First-principles data

Calculations on the rubidium yttrium fluoride Rb3YF6 (P21/c, #14) with r²SCAN yield a mass per unit volume of 3.66 g cm⁻³, an energy relative to the most stable decomposition products of 9 meV per atom and a cohesive energy of 4.73 eV per atom.
With HSE06, we obtain for ThSbN (I41/amd, #141) a calculated VBM–CBM gap of 0.0 eV.